DFT results

| Compound | Symmetry | System | Functional | Nearest-neighbor distance of Os in the bulk [Å] | net charge on the osmium atom from Löwdin population analysis, in the bulk [e] |
|---|---|---|---|---|---|
| cubic molybdenum | #229 | Os solute substituting for Mo at the 71° mixed dislocation with Burgers vector 1/2⟨111⟩, Burgers vector 1/2⟨111⟩, line along ⟨111⟩, glide plane (110), one defect per 8.1 Å of line | DFT-PBEsol | 2.71 | 0.21 |
| cubic gold | #225 | substitutional Os (Au site) at the 1/2⟨110⟩ dislocation of 60° character, Burgers vector 1/2⟨110⟩, line along ⟨110⟩, glide plane (111), one defect per 8.7 Å of line | DFT-PBEsol | 2.84 | -0.28 |